Computed values

substrate-free HfO₂ film 5 cation layers thick, cut parallel to the (111) plane of the non-polar Pbcn crystal, indexed on a 4.9 × 5.7 × 5.2 Å cell, with 2 × (O replaced by 2 F) on each face per 48 Å² cell by LDA on r2SCAN+rVV10 geometries (remark: not checked against measurements; the bare film is only metastable) => total-energy change per oxygen atom of the bare film replaced by 2 F, with uptake of HF and release of H₂O (exothermic if negative) -2.576 eV